According to SevenNet-l3i5+D3(BJ) (machine-learned potential), α-arsenic ([1-100] axis strained uniaxially by +2.4%) has a wavenumber of the lowest-lying optical phonon at the Brillouin zone centre (negative if imaginary) of 154.0 1/cm.
According to GGA-PBE, ordered Hf0.5Zr0.5O2 [P-4m2] ([110] axis strained uniaxially by +0.8%) has a wavenumber of the lowest-lying optical phonon at the Brillouin zone centre (negative if imaginary) of 40.28 1/cm, an orientationally averaged electronic relative permittivity ε_r,∞ of 5.261 and an orientationally averaged refractive index in the long-wavelength limit of 2.294.
According to LDA, ordered Cd0.5Zn0.5O [P3m1] (biaxially strained by -0.75% in the (0001) plane) has a wavenumber of the lowest-lying optical phonon at the Brillouin zone centre (negative if imaginary) of 61.83 1/cm.
At the GGA-PBE level, ordered PbSe0.5Te0.5 [P4/mmm] (uniaxial ε_[110] = +1.5%, ε_⊥ = 0) shows a wavenumber of the lowest-lying optical phonon at the Brillouin zone centre (negative if imaginary) of -55.17 1/cm.